Computed values

According to PBEsol on r²SCAN+rVV10 geometries, a free-standing (111) film of 5 cation layers cut from polar orthorhombic (Pca21) HfO2 (polar axis c, with 6 H2O taken up on each face per 45 Å² cell) (remark: not checked against measurements) has a bulk energy of the parent phase with respect to monoclinic P21/c bulk of 60.0 meV per cation.

At the r²SCAN+rVV10 level, a free-standing (101) film of 5 cation layers cut from tetragonal (P42/nmc) Hf0.5Zr0.5O2 (indexed on a 3.6 × 3.6 × 5.2 Å cell, Hf and Zr in alternate planes, with 1 NH3 taken up on each face per 45 Å² cell) (remark: not checked against measurements) shows a bulk energy of the parent phase with respect to monoclinic P21/c bulk of 94.9 meV per cation.

At the r²SCAN on r²SCAN+rVV10 geometries level, a free-standing (101) film of 8 cation layers cut from polar orthorhombic (Pca21) ZrO2 (polar axis c, with 2 × (F⁻ added on the positive face and O replaced by F on the negative face) per 37 Å² cell) (remark: not checked against measurements) shows a bulk energy of the parent phase with respect to monoclinic P21/c bulk of 50.0 meV per cation and a vacuum-level shift on going from the negatively to the positively polarised face of 1.78 eV.